Simulation summary

- MoZr₅N₆(101̄) slab (C2/m, monoclinic): DFT (r2SCAN) (remark: on (10−1), O next to Zr, H to N) E_FS(H₂O dissociation, adjacent fragments, r²SCAN) -1.31 eV
- Li2Pt3P (P4332), (111) surface: DFT (r2SCAN) (remark: on the Li2Pt3P side of (111), O next to Li and Pt, H to Pt) E_FS(H₂O dissociation, adjacent fragments, r²SCAN) -1.87 eV
- AlZnRh₂(110) slab (Fm3̄m, cubic): DFT (r2SCAN) (remark: on (110), O next to Al and Rh, H to Rh) E_FS(H₂O dissociation, adjacent fragments, r²SCAN) -1.04 eV
- Hf2TiOs2Pd2 (I4/mmm), (001) surface: DFT (r2SCAN) (remark: on (001), O next to Pd, H to Hf and Pd) E_FS(H₂O dissociation, adjacent fragments, r²SCAN) -0.31 eV
- Na2PdPtCuAg (P-1), (100) surface: DFT (r2SCAN) (remark: on (100), O next to Ag and Na, H to Ag and Pt) E_FS(H₂O dissociation, adjacent fragments, r²SCAN) -0.61 eV
- AlZnIrCo(110) slab (F4̄3m, cubic): DFT (r2SCAN) (remark: on (110), O next to Al and Co, H to Ir) E_FS(H₂O dissociation, adjacent fragments, r²SCAN) -1.51 eV
- rock-salt TaC (Fm-3m), (100) surface: DFT (r2SCAN) (remark: on (100), O next to Ta, H to C) E_FS(H₂O dissociation, adjacent fragments, r²SCAN) -0.53 eV
- CoRuGa2 (Fm-3m), (110) surface: DFT (r2SCAN) (remark: on (110), O next to Co, Ga and Ru, H to Ru) E_FS(H₂O dissociation, adjacent fragments, r²SCAN) -0.76 eV
- Ni₂CoSi₆(0001) slab (P3̄m1, trigonal): DFT (r2SCAN) (remark: on (0001), O next to Si, H to Ni and Si) E_FS(H₂O dissociation, adjacent fragments, r²SCAN) -0.91 eV
- BiNi₄Ta(001) slab (P4/nmm, tetragonal): DFT (r2SCAN) (remark: on (001), O nearest to Bi, H to Ni and Ta) E_FS(H₂O dissociation, adjacent fragments, r²SCAN) 0.81 eV
- AuTa₂B(010) slab (Cmcm, orthorhombic): DFT (r2SCAN) (remark: on (010), next to Au and Ta) E_FS(H₂O dissociation, adjacent fragments, r²SCAN) -0.38 eV
- Al₂Au₆Hf₇N₅(001) slab (Cm, monoclinic): DFT (r2SCAN) (remark: on the second side of (001), O next to Au, H to Au and Hf) E_FS(H₂O dissociation, adjacent fragments, r²SCAN) 0.93 eV